DFT results

We ran OFR2 on a Tl_Cd center in tetragonal cadmium indate (I4_1/amd) (site fraction 1/4) (remark: doubtful: it includes the strain energy of another functional's geometry) and found that its substitution energy is 1.17 eV.
When an I_Cl center (next to 1 Cu) in tetragonal Cs2PdCuCl6 (I4/mmm) (site fraction 1/24) is calculated with LDA, the electronic DOS in a window of about ±0.4 eV centered on the Fermi energy is 0.403 states/eV per atom.
We ran r2SCAN+D3(BJ) on a C_Si center in 1T-silicon ditelluride (P-3m1) (site fraction 1/9) and found that its lattice parameter a is 3.768 Å, its lattice constant c is 6.656 Å, its average bond length at the dopant site (6 nearest neighbors) is 2.937 Å and its change in average atomic volume is -1.843 %.
When Nb substituting for Ta in TiTaCo2Al4 (Pmm2) (1 in 4) is calculated with BEEF-vdW, the substitution energy is -0.24 eV.
We ran SCAN+rVV10 on a neutral V_Rb center (site 1 of 2) in rhombohedral CsRb2YI6 (R3) (30-atom supercell) and found that its net magnetic moment of the simulation cell (spin only) is 1 μ_B and its largest atomic spin magnetic moment is 0.086 μ_B.
We ran HSEsol on a neutral Sc-on-Zn antisite (site 2 of 3) in Sc3Pd2Zn7 (C2/m) (36-atom cell) and found that its electronic DOS in a window of about ±0.4 eV centered on the Fermi energy is 0.526 states/eV per atom.
We ran SCAN+rVV10 on the (100) facet of tetragonal GaMoO4F (P4/nmm) (thickness t = 13.6 Å) and found that its electron affinity χ is 4.98 eV.
We ran PBEsol on Hf2MoPtSi2 (Pmc21) and found that its electronic DOS in a window of about ±0.4 eV centered on the Fermi energy is 0.684 states/eV per atom, its Hill shear modulus is 69.50 GPa, its Hill-averaged Young's modulus is 186.7 GPa, its ν_VRH is 0.343, its polycrystalline longitudinal elastic wave velocity vl is 4.899 km/s and its transverse acoustic velocity vT in polycrystalline form is 2.395 km/s.